trigonal TiNbCAs [P3̄m1, no. 164], neutral C-on-As antisite defect (C_{As}), 32-atom supercell, referenced to the pure elements
functional: DFT-r2SCAN
defect formation enthalpy ΔH_f: 2.53 eV

orthorhombic Ag₂SnTe₃ [Cmc2₁, no. 36]
functional: DFT-r2SCAN
remark: doubtful: the gap is so narrow that the bands may be inverted
m_e*: 0.05 m₀

monoclinic InNbO₄ (indium niobate) [C2/m, no. 12], Pb replacing In (Pb_{In}), sublattice concentration 1/6
functional: DD-r2SCANH
remark: doubtful
theoretical max. energy gap near E_F: 2.071 eV

HfWSi [Pnma], Ta substituting for Hf, 1 in 8
functional: optB88-vdW
density of states within about 0.4 eV of the Fermi energy: 0.430 states/eV per atom

Sn (tin), film with its surfaces parallel to the (110) planes, around 8 Å in thickness
functional: BLYP
vacuum work function: 3.80 eV

MgHg2Zn2Se5 [I-4m2], In substituting for Zn, 1 in 10
functional: vdW-DF
remark: doubtful: it includes the strain energy of another functional's geometry
ΔE_sub: 0.50 eV

Ca2TeCl2 [P-3m1]
functional: DFT (LDA)
Debye temperature from elastic constants: 270.2 K

trigonal Y₂H₂ClI₃ [P3m1, no. 156], neutral H interstitial (Hᵢ), simulation box of 32 atoms
functional: r2SCAN+D3(BJ)
net spin magnetisation per cell: 1 μ_B
maximum local spin moment: 0.095 μ_B

orthorhombic Zr₂ZnSi [Amm2, no. 38], neutral Si monovacancy (V_{Si}), simulation box of 28 atoms
functional: DFT-r2SCAN
maximum host-atom displacement: 0.100 Å

cubic ScHfPtPd [F4̄3m, no. 216], neutral Pd monovacancy (V_{Pd}), simulation box of 32 atoms
functional: DFT-HSE06
density of states within about 0.4 eV of the Fermi energy: 0.594 states/eV per atom

orthorhombic Cd₂Hg₂SSe₃ [Amm2, no. 38]
functional: PBEsol+D3(BJ)
remark: doubtful: it includes the strain energy of another functional's geometry
Cd₄SSe₃–Hg₄SSe₃ mixing energy (Amm2 endmembers as reference): 4.162 meV per atom

rhombohedral CaSbF₆ [R3̄, no. 148]
functional: DFT-PBEsol
unit cell dimension a: 6.018 Å
c-axis length: 14.83 Å
ρ: 2.953 g cm⁻³
average nearest-neighbor distance: 2.065 Å
shortest interatomic distance d_min: 2.039 Å

trigonal Ti₂W₇ [P3̄m1, no. 164], vanadium replacing W (next to 4 Ti and 10 W), sublattice concentration 1/28
functional: DFT-PBEsol
ΔE_sub: 0.24 eV

tetragonal Ba₂Pd₃AgSb₄ [P4̄m2, no. 115], neutral Pd monovacancy (V_{Pd}) (4-fold site), simulation box of 30 atoms
functional: optB88-vdW
density of states within about 0.4 eV of the Fermi energy: 0.458 states/eV per atom

cubic V₆RuPd [Pm3̄, no. 200], neutral Ru-on-vanadium antisite defect (Ru_{V}), simulation box of 32 atoms
functional: DFT-r2SCAN
density of states within about 0.4 eV of the Fermi energy: 0.917 states/eV per atom

211 MAX phase Nb₂AlC, Li replacing Al (Li_{Al}), sublattice concentration 1/8
functional: r2SCAN+rVV10
remark: doubtful
ΔE_sub: 1.76 eV